First-principles data

Compound, System, Functional, Remark, Result
amorphous indium gallium zinc oxide with an atomic ratio of In:Ga:Zn = 1:4:1, nearest metal to an H on metal at an O vacancy holding one H (charge +1), HSE06 on r²SCAN geometries, such values missed their lab check; a learned potential made the glass, "⁷¹Ga QCC magnitude (C_Q), avg. of 5 sites where the metal is Ga 23.3 MHz; minimum magnitude of C_Q(⁷¹Ga) over 5 such Ga sites 20.3 MHz; greatest absolute value of e²qQ/h (C_Q) for ⁷¹Ga among 5 such sites occupied by gallium 27.3 MHz; 1σ spread in the absolute ⁷¹Ga quadrupole coupling constant C_Q across 5 sites where the atom is Ga 3.2 MHz"
amorphous In-Ga-Zn oxide (In:Ga:Zn = 1:3:6), metal with a share of the trapped electrons at an O vacancy holding one H (charge -1; with two electrons trapped on metals), HSE06 on r²SCAN geometries, such values missed their lab check; a learned potential made the glass; some sites may ionize in a larger cell; some sites aren't minima in HSE06; some sites include a lasting rearrangement of the glass; most sites are probably less stable than at charge +1, "⁷¹Ga QCC magnitude (C_Q), avg. of 7 sites where the metal is Ga 23.0 MHz; minimum magnitude of C_Q(⁷¹Ga) over 7 such Ga sites 18.1 MHz; greatest absolute value of e²qQ/h (C_Q) for ⁷¹Ga among 7 such sites occupied by gallium 31.2 MHz; 1σ spread in the absolute ⁷¹Ga quadrupole coupling constant C_Q across 7 sites where the atom is Ga 4.1 MHz"
amorphous InGaZnO4 generated with a cooling rate of 3 K/ps, metal with a share of the trapped electrons at an O vacancy (charge 0), LAK on r²SCAN geometries, such values missed their lab check; a learned potential made the glass, "⁷¹Ga QCC magnitude (C_Q), avg. of 19 sites where the metal is Ga 22.8 MHz; minimum magnitude of C_Q(⁷¹Ga) over 19 such Ga sites 11.5 MHz; greatest absolute value of e²qQ/h (C_Q) for ⁷¹Ga among 19 such sites occupied by gallium 49.2 MHz; 1σ spread in the absolute ⁷¹Ga quadrupole coupling constant C_Q across 19 sites where the atom is Ga 8.9 MHz"
amorphous indium gallium zinc oxide with an atomic ratio of In:Ga:Zn = 1:2:1, nearest metal to an H on metal at an O vacancy holding one H (charge +1), LAK on r²SCAN geometries, such values missed their lab check; a learned potential made the glass; some sites include a lasting rearrangement of the glass, "⁷¹Ga QCC magnitude (C_Q), avg. of 8 sites where the metal is Ga 18.6 MHz; minimum magnitude of C_Q(⁷¹Ga) over 8 such Ga sites 3.7 MHz; greatest absolute value of e²qQ/h (C_Q) for ⁷¹Ga among 8 such sites occupied by gallium 29.7 MHz; 1σ spread in the absolute ⁷¹Ga quadrupole coupling constant C_Q across 8 sites where the atom is Ga 8.7 MHz"
amorphous indium gallium zinc oxide with an atomic ratio of In:Ga:Zn = 1:1:2, metal with a share of the trapped electrons at an O vacancy (charge 0), HSE06 on r²SCAN geometries, such values missed their lab check; a learned potential made the glass; some sites include a lasting rearrangement of the glass, "⁷¹Ga QCC magnitude (C_Q), avg. of 14 sites where the metal is Ga 17.5 MHz; minimum magnitude of C_Q(⁷¹Ga) over 14 such Ga sites 7.3 MHz; greatest absolute value of e²qQ/h (C_Q) for ⁷¹Ga among 14 such sites occupied by gallium 29.5 MHz; 1σ spread in the absolute ⁷¹Ga quadrupole coupling constant C_Q across 14 sites where the atom is Ga 6.5 MHz"
amorphous indium gallium zinc oxide with an atomic ratio of In:Ga:Zn = 5:1:3, nearest metal to an H on metal at an O vacancy holding one H (charge +1), HSE06 on r²SCAN geometries, such values missed their lab check; a learned potential made the glass, "⁷¹Ga QCC magnitude (C_Q), avg. of 4 sites where the metal is Ga 17.8 MHz; minimum magnitude of C_Q(⁷¹Ga) over 4 such Ga sites 6.9 MHz; greatest absolute value of e²qQ/h (C_Q) for ⁷¹Ga among 4 such sites occupied by gallium 23.0 MHz; 1σ spread in the absolute ⁷¹Ga quadrupole coupling constant C_Q across 4 sites where the atom is Ga 7.4 MHz"
amorphous Ga2O3, metal atom (of those within 4 Å) whose 1s level changes most at interstitial H (charge +1), HSE06 on r²SCAN geometries, such values missed their lab check; a learned potential made the glass; some sites include a lasting rearrangement of the glass, "⁷¹Ga QCC magnitude (C_Q), avg. of 16 sites where the metal is Ga 17.3 MHz; minimum magnitude of C_Q(⁷¹Ga) over 16 such Ga sites 8.1 MHz; greatest absolute value of e²qQ/h (C_Q) for ⁷¹Ga among 16 such sites occupied by gallium 25.0 MHz; 1σ spread in the absolute ⁷¹Ga quadrupole coupling constant C_Q across 16 sites where the atom is Ga 5.9 MHz; size of the quadrupole coupling C_Q of ⁷¹Ga (mean over the 5 sites where it's bonded to 4 O) 20.7 MHz; size of the quadrupole coupling C_Q of ⁷¹Ga (mean over the 10 sites where it's bonded to 5 O) 16.2 MHz"
amorphous oxide of Ga and Zn in the atomic ratio 1:1, metal with a share of the trapped electrons at an O vacancy (charge 0), r2SCAN meta-GGA, such values missed their lab check; a learned potential made the glass, greatest absolute value of e²qQ/h (C_Q) for ⁷¹Ga among 10 such sites occupied by gallium 37.7 MHz; 1σ spread in the absolute ⁷¹Ga quadrupole coupling constant C_Q across 10 sites where the atom is Ga 7.2 MHz